Task: estimate the N12 result for the (110) face of Ti₂Nb₂CN₃ (space group P4mm) (6.5 Å film) (remark: doubtful: it includes the strain energy of another functional's geometry).
Answer: surface formation energy 1.38 J/m^2

Q: What does GGA-PBEsol give for the (001) face of La₂IrRhB₂N₂ (space group P4̄m2) (22.5 Å film)?
A: The surface formation energy is 1.05 J/m^2.

Task: estimate the HSE06 result for the (110) face of Nb₂WMo (space group P4/mmm) (4.5 Å film) (remark: doubtful: it includes the strain energy of another functional's geometry).
Answer: surface formation energy 3.03 J/m^2

Task: estimate the r²SCAN result for the (010) surface of Cs2Li3Br5 (space group C2/m) (4.3 Å film).
Answer: surface formation energy 0.15 J/m^2